{"compound": "HfZrO4", "space_group": "Pc", "system": "Au migration by the interstitial mechanism, ordered ferroelectric, charge -1", "method": "HSE06", "remark": "In r2SCAN a form with the displaced host atom further from the guest, or the host further rearranged, lies up to 0.1 eV below the lowest compact form", "migration barrier height along [1 0 0] [eV]": 1.05}
{"compound": "zincblende AsGa", "system": "S–vacancy pair moving on the As sublattice, doubly positive", "method": "r2SCAN", "remark": "The guest and the vacancy have formal charges of one sign, so they may repel, and be kept together only by the definition; this method missed its lab check", "activation energy for 3D migration [eV]": 2.26}
{"compound": "corundum Al2O3", "system": "diffusion of interstitial Cl, singly positive", "method": "r2SCAN", "migration barrier for 3D diffusion [eV]": 1.63}
{"compound": "3R-NbSe2", "space_group": "No. 160", "system": "migration of the Se vacancy, path: the easiest", "method": "r2SCAN+rVV10 on a learned potential's paths", "migration energy barrier [eV]": 1.05}
{"compound": "hexagonal La2O3", "system": "diffusion of interstitial Li, singly positive", "method": "HSE06", "remark": "The lowest form's or the saddle's largest moves, in the smaller cell and then in HSE06, add up to over 0.8 Å, so HSE06's value is less sure", "migration barrier within the (0 0 1) plane [eV]": 0.18}
{"compound": "zircon-type HfO4Si", "system": "diffusion of interstitial Cl, singly negative", "method": "RPA+ on HSE06's orbitals", "remark": "In r2SCAN a form with the displaced host atom further from the guest, or the host further rearranged, lies up to 0.6 eV below the lowest compact form; this method missed its lab check", "E_mig for diffusion along [0 0 1] [eV]": 0.07}
{"compound": "zincblende TeZn", "system": "diffusion of interstitial F, singly negative", "method": "r2SCAN", "migration barrier for 3D diffusion [eV]": 0.95}
{"compound": "rutile GeO2", "system": "diffusion of interstitial P, net charge +5", "method": "HSE06", "remark": "r2SCAN's barrier changed by +0.40 eV from the smaller supercell to the larger, so it may not be converged in the cell's size; r2SCAN's value in the smaller cell, where this and the later corrections are taken, differs from the larger cell's by 0.40 eV; this method missed its lab check", "E_mig for diffusion along [0 0 1] [eV]": 1.67}